First-principles data

- amorphous phase of InGaZnO4 (270 K/ps quench), O atom (bonded to 3 In and 1 Ga; to 2 In and 1 Ga without the defect; 3.55 Å from the defect) at an O vacancy holding one H (charge -1; as H on metal; the missing O was bonded to 2 In and 2 Zn; nearest metals Zn at 1.9 Å, In at 2.0 Å, In at 2.5 Å, Zn at 2.8 Å and In at 3.5 Å): HSE06 on r2SCAN geometries (remark: such values missed their lab check; a learned potential made the glass; metals trap two of the electrons, and in HSE06 such forms are almost never as stable as charge +1; includes a lasting rearrangement of the glass; the sign means little, as η is near 1) quadrupole coupling C_Q of ¹⁷O -3.58 MHz
- OH-terminated α-cristobalite SiO2(101), 4.9 single SiOH/nm², reaction O-Hf(NEtMe)3* + tBuOH → O-Hf(NEtMe)2(OtBu)* + HNEtMe (co-reactant's ligand exchange; following O-H* + Hf(NEtMe)4 → O-Hf(NEtMe)3* + HNEtMe; the grafted Hf is bonded to one O and one OH of the surface), lateral cell area of 1.63 nm²: rev-vdW-DF2//r2SCAN+rVV10 (remark: r2SCAN+rVV10 missed its lab check on barriers; a higher saddle may lie on the way; a lower path may exist) activation barrier (from the adsorbed state) 0.72 eV, transition-state energy (relative to the separated reactants) -0.18 eV, reverse barrier (from the adsorbed products) 1.11 eV, overall barrier (largest rise from any state to a later one, desorption included) 0.72 eV
- hydroxylated m-HfO2(-111) slab with 2.3 singly coordinated and 2.3 bridge-bonded OH groups per nm² of surface, surface Hf atom (bonded to 6 O, and to Cl of the adsorbate; 1.5 Å below the adsorbate-free surface's top heavy atom; one of 2 alike) beside reacted SiCl2 (split into ClSi (on Hf and O) and Cl (on Hf)), adsorbed at a surface density of 0.76 × 10¹⁴ per cm²: PBEsol ΔSCF on r2SCAN+rVV10 geometries (remark: its lab check passed, but had no case like this; other products may be lower; less sure for a transition metal in a compound) core-level Hf 4f7/2 binding-energy shift (relative to the substrate's own line) 0.09 eV